r2SCAN ΔSCF on r2SCAN+rVV10 geometries gives an O atom (in C2H6OSSb; bonded to C and Sb; accepting an H bond from O) of the adsorbed product of the step O-Sb(OEt)2* + H2S → O-Sb(OEt)(SH)* + EtOH (earlier: Sb(OEt)3 binds at O-H and loses OEt as EtOH) on hydroxylated α-cristobalite SiO2(101) (single silanols, 4.9 OH/nm²) (coverage 0.61 per nm²) (remark: its lab check passed, but had no case like this; the product may have lower forms) an initial-state contribution to the O 1s core-level shift relative to the substrate peak of 0.04 eV. r2SCAN ΔSCF on r2SCAN+rVV10 geometries predicts that a surface O atom (bonded to 5 La; 3.3 Å below the adsorbate-free surface's top heavy atom) beside reacted HCOOH (split into CHO2 (on La) and H (on O)) on hydroxylated hexagonal La2O3(0001), with 10.0 OH per nm² (coverage 0.83 per nm²) (remark: its lab check passed, but had no case like this; one of several forms of this termination; the surface is metastable, as it has a lower form; the substrate's O line converged slowly; other products may be lower) has an initial-state contribution to the O 1s core-level shift relative to the substrate peak of -0.11 eV. r2SCAN ΔSCF predicts that a Mg–Al defect pair (Mg(Ti)–Al(Ti)) in antiferrodistortive TiSrO3 (charge -1, atom: O with 1 O at 1.54 Å, 1 Al at 1.87 Å and 2 Sr at 2.45 to 2.46 Å, 1.9 Å from the defect) (remark: such values missed their lab check) has an initial-state component of the oxygen 1s XPS chemical shift, referenced to the same crystallographic site in the defect-free host of 2.07 eV. r2SCAN ΔSCF on r2SCAN+rVV10 geometries gives an O atom (bonded to Ru; one of 3 alike) of intact adsorbed RuO4 on fluorine-terminated m-HfO2(001) with a bridging F density of 7.6 nm⁻² (coverage 0.95 per nm²) (remark: not checked against measurements; one of several forms of this termination; the surface is metastable, as it has a lower form) an O 1s binding-energy shift excluding final-state relaxation, relative to O bound to Ru in gaseous RuO4 of 0.90 eV.